Formula & Space group & System & Method & Remark & Result \\
\hline
monoclinic In$_3$Al$_5$N$_8$ & #8 & Pb at the Al position (site 4 of 5), on 1 of 10 sublattice sites & DFT-LDA & doubtful & total magnetic moment per cell 0.330 μB; maximum site-projected spin moment 0.065 μB \\
rhombohedral Mn$_3$Fe$_5$ & #166 & Cu at the Fe position (site 3 of 3), x_Cu = 20% & vdW-DF & - & N(E) within ~0.4 eV of E$_F$ 1.337 states/eV per atom; spin polarization near E$_F$ 3.14 %; total magnetic moment per cell 4.865 μB; maximum site-projected spin moment 1.675 μB \\